Computed values

1. YCuO3 (yttrium copper oxide) [#62]: r²SCAN distance to the next valence band 0.00 eV